Relaxed structures from a DFT study of MoH2Cp2 adsorbed on Mo(110) precovered with 4.6 NH per nm²

They can include metastable forms and reference structures, such as a clean host or a free molecule. Learned potentials proposed many of the starting structures, and made any amorphous part.

A slab (C10H20Mo101N8), relaxed in rev-vdW-DF2 with the first 50 atoms held:
139
Lattice="13.6343 0 0 -4.5448 12.8545 0 0 0 25" pbc="T T F"
Mo 0 0 6
Mo 2.727 0 6
Mo 5.454 0 6
Mo 8.181 0 6
Mo 10.907 0 6
Mo -0.909 2.571 6
Mo 1.818 2.571 6
Mo 4.545 2.571 6
Mo 7.272 2.571 6
Mo 9.998 2.571 6
Mo -1.818 5.142 6
Mo 0.909 5.142 6
Mo 3.636 5.142 6
Mo 6.363 5.142 6
Mo 9.089 5.142 6
Mo -2.727 7.713 6
Mo 0 7.713 6
Mo 2.727 7.713 6
Mo 5.454 7.713 6
Mo 8.181 7.713 6
Mo -3.636 10.284 6
Mo -0.909 10.284 6
Mo 1.818 10.284 6
Mo 4.545 10.284 6
Mo 7.272 10.284 6
Mo 0.909 1.286 8.226
Mo 3.636 1.286 8.226
Mo 6.363 1.286 8.226
Mo 9.089 1.286 8.226
Mo 11.816 1.286 8.226
Mo 0 3.856 8.226
Mo 2.727 3.856 8.226
Mo 5.454 3.856 8.226
Mo 8.181 3.856 8.226
Mo 10.907 3.856 8.226
Mo -0.909 6.427 8.226
Mo 1.818 6.427 8.226
Mo 4.545 6.427 8.226
Mo 7.272 6.427 8.226
Mo 9.999 6.427 8.226
Mo -1.818 8.998 8.226
Mo 0.909 8.998 8.226
Mo 3.636 8.998 8.226
Mo 6.363 8.998 8.226
Mo 9.089 8.998 8.226
Mo -2.727 11.569 8.226
Mo 0 11.569 8.226
Mo 2.727 11.569 8.226
Mo 5.454 11.569 8.226
Mo 8.181 11.569 8.226
Mo 5.48 0.011 10.442
Mo 4.547 2.552 10.399
Mo 11.775 5.157 10.442
Mo 5.463 7.708 10.397
Mo 8.213 7.736 10.423
Mo 10.889 7.727 10.446
Mo 1.796 10.296 10.438
Mo 7.263 10.293 10.44
Mo 9.997 10.261 10.422
Mo -4.538 12.852 10.405
Mo 10.901 0.026 10.464
Mo 1.822 2.544 10.463
Mo 7.264 2.552 10.456
Mo 9.977 2.595 10.456
Mo 12.723 2.569 10.475
Mo 0.916 5.133 10.486
Mo 3.67 5.127 10.468
Mo 9.077 5.129 10.459
Mo 6.381 5.154 10.459
Mo -0.021 7.724 10.502
Mo 2.743 7.708 10.498
Mo -0.884 10.301 10.461
Mo 4.518 10.278 10.46
Mo -1.823 12.833 10.471
Mo 3.656 12.842 10.487
Mo 6.35 8.978 12.548
Mo 8.2 11.602 12.538
Mo 6.42 1.224 12.649
Mo 3.768 1.252 12.61
Mo 11.795 1.325 12.584
Mo 5.475 3.662 12.605
Mo -0.059 3.901 12.618
Mo 10.936 3.896 12.632
Mo 7.253 6.536 12.564
Mo 3.615 8.983 12.561
Mo -2.784 11.595 12.606
Mo 0.95 1.342 12.688
Mo 9.097 1.361 12.665
Mo 2.776 3.793 12.705
Mo 8.174 3.946 12.7
Mo 4.597 6.307 12.698
Mo -0.853 6.404 12.661
Mo 1.879 6.41 12.659
Mo 10.021 6.523 12.713
Mo 0.863 8.949 12.741
Mo -1.974 9.062 12.703
Mo -0.005 11.496 12.689
Mo 2.656 11.505 12.671
Mo 5.461 11.546 12.742
Mo 8.974 9.087 12.81
N 6.406 5.09 13.804
N 2.399 0.266 13.864
N 1.262 3.01 13.928
N 9.643 4.836 13.939
N 0.528 7.265 13.946
N 3.156 5.452 13.959
N -0.495 9.932 13.977
N 10.353 8.114 14.066
H 9.839 0.951 14.386
H 3.289 11.004 14.415
C 5.856 9.854 14.614
C 8.144 10.596 14.644
C 7.225 11.787 14.611
C 7.285 9.381 14.65
H 6.389 5.105 14.832
Mo 3.854 12.715 14.805
H 2.468 0.238 14.888
C 5.826 11.326 14.864
H 1.3 2.979 14.953
H 9.646 4.861 14.965
H 3.161 5.426 14.985
H 0.432 7.295 14.968
H -0.541 9.939 15.003
H 5.831 1.688 15.085
H 10.409 8.095 15.092
H 5.085 9.25 15.108
H 7.543 12.713 15.107
H 7.529 8.552 15.322
H 9.016 10.642 15.305
C 6.591 1.155 15.668
H 5.371 11.65 15.841
H 8.199 2.69 15.912
H 1.12 11.992 15.94
C 7.818 1.698 16.142
C 1.936 12.677 16.158
C 8.468 0.71 16.945
C 3.088 12.395 16.954
H 9.407 0.837 17.476
H 3.282 11.47 17.493

A slab (C10H20Mo101N8), relaxed in rev-vdW-DF2 with the first 50 atoms held:
139
Lattice="13.6343 0 0 -4.5448 12.8545 0 0 0 25" pbc="T T F"
Mo 0 0 6
Mo 2.727 0 6
Mo 5.454 0 6
Mo 8.181 0 6
Mo 10.907 0 6
Mo -0.909 2.571 6
Mo 1.818 2.571 6
Mo 4.545 2.571 6
Mo 7.272 2.571 6
Mo 9.998 2.571 6
Mo -1.818 5.142 6
Mo 0.909 5.142 6
Mo 3.636 5.142 6
Mo 6.363 5.142 6
Mo 9.089 5.142 6
Mo -2.727 7.713 6
Mo 0 7.713 6
Mo 2.727 7.713 6
Mo 5.454 7.713 6
Mo 8.181 7.713 6
Mo -3.636 10.284 6
Mo -0.909 10.284 6
Mo 1.818 10.284 6
Mo 4.545 10.284 6
Mo 7.272 10.284 6
Mo 0.909 1.286 8.226
Mo 3.636 1.286 8.226
Mo 6.363 1.286 8.226
Mo 9.089 1.286 8.226
Mo 11.816 1.286 8.226
Mo 0 3.856 8.226
Mo 2.727 3.856 8.226
Mo 5.454 3.856 8.226
Mo 8.181 3.856 8.226
Mo 10.907 3.856 8.226
Mo -0.909 6.427 8.226
Mo 1.818 6.427 8.226
Mo 4.545 6.427 8.226
Mo 7.272 6.427 8.226
Mo 9.999 6.427 8.226
Mo -1.818 8.998 8.226
Mo 0.909 8.998 8.226
Mo 3.636 8.998 8.226
Mo 6.363 8.998 8.226
Mo 9.089 8.998 8.226
Mo -2.727 11.569 8.226
Mo 0 11.569 8.226
Mo 2.727 11.569 8.226
Mo 5.454 11.569 8.226
Mo 8.181 11.569 8.226
Mo 2.699 0.018 10.437
Mo 5.437 0.013 10.434
Mo 4.509 2.591 10.445
Mo 7.258 2.605 10.435
Mo 10.01 2.556 10.442
Mo -1.814 5.127 10.373
Mo 3.612 5.147 10.43
Mo 0.014 7.709 10.427
Mo 2.711 7.697 10.443
Mo -0.928 10.272 10.448
Mo 1.843 10.298 10.42
Mo 7.273 10.307 10.441
Mo 3.626 12.835 10.433
Mo 10.92 0.007 10.466
Mo 13.623 0.007 10.459
Mo -0.893 2.582 10.458
Mo 1.827 2.559 10.488
Mo 0.907 5.13 10.476
Mo 6.338 5.146 10.496
Mo 9.078 5.155 10.493
Mo 5.441 7.717 10.487
Mo 8.163 7.73 10.452
Mo 10.898 7.713 10.499
Mo -3.626 10.289 10.474
Mo 4.515 10.293 10.469
Mo -0.016 11.58 12.537
Mo 6.336 1.317 12.56
Mo 8.977 1.314 12.568
Mo 0.01 3.805 12.623
Mo 8.227 3.837 12.635
Mo 10.943 3.873 12.623
Mo 5.458 3.997 12.644
Mo -0.954 6.318 12.601
Mo 10.061 6.358 12.628
Mo 1.794 6.511 12.642
Mo 4.425 6.555 12.645
Mo -1.72 8.902 12.645
Mo 0.978 9.084 12.59
Mo 6.367 9.058 12.617
Mo -2.829 11.499 12.65
Mo 8.12 11.521 12.632
Mo 0.848 1.22 12.669
Mo 11.746 1.244 12.71
Mo 3.627 1.276 12.717
Mo 2.761 3.97 12.679
Mo 9.038 8.946 12.729
Mo 3.578 9.13 12.715
Mo 5.394 11.577 12.735
Mo 7.263 6.465 12.79
Mo 2.595 11.701 12.814
N 0.036 7.688 13.802
N 10.249 2.358 13.865
N 5.782 7.534 13.902
N -3.052 9.845 13.918
N 6.922 4.72 13.955
N 8.814 7.273 13.986
N 3.959 10.732 14.044
N 6.854 12.44 13.971
H 1.458 0.719 14.417
H 3.499 3.511 14.387
C 5.406 1.47 14.643
C -0.523 12.405 14.623
C 6.314 0.272 14.66
C 0.896 11.92 14.655
Mo 2.037 2.438 14.799
H 0.037 7.694 14.828
C 4 1.023 14.854
H 10.151 2.386 14.887
H 5.706 7.634 14.921
H -3.103 9.862 14.944
H -0.571 4.245 14.972
H 6.898 4.705 14.982
H 8.842 7.286 15.013
H 6.863 12.438 14.997
H 5.729 2.389 15.143
H 4.005 10.65 15.067
H -1.3 11.803 15.108
H 7.188 0.307 15.319
H 1.135 11.074 15.306
C 0.201 3.733 15.565
H 3.51 1.361 15.815
H 1.781 5.305 15.78
H 12.927 1.72 15.918
C 1.411 4.316 16.041
C 0.097 2.424 16.118
C 1.237 2.193 16.945
C 2.058 3.372 16.898
H 2.985 3.535 17.442
H 1.432 1.296 17.529
